DFT results

We ran HSE on substitutional Mn on the Zr site (Mn_Zr) in monoclinic zirconium dioxide (charge -1, spin 2, about C1 symmetry, nucleus: Zr with 7 O at 2.05 to 2.28 Å, 3.13 Å from the atom with the most spin) (remark: hardly checked against measurements for such a metal; the isotropic part is numerically unsure by about 3 MHz; the isotropic part lacks core polarization) and found that its isotropic ⁹¹Zr hyperfine coupling a is -3.10 MHz.